Simulation summary

formula & symmetry & method & site magnetic moment (max.) [μ_B] & magnetization [T] & E(lowest non-FM order) − E(FM) [meV per magnetic atom] \\
\hline
FeCr(PO$_{4}$)$_{2}$ & C2/m & r2SCAN+U & 3.99 & 0.00 & -10 \\